Simulation summary

r2SCAN+D4 predicts that Ag₅Al₃F₁₄ (#128) has a shear modulus G of 20 GPa and a tensile modulus of 54 GPa. DFT-r2SCAN gives TaZnGa₂ (#65) a shear modulus G of 71 GPa and a tensile modulus of 183 GPa.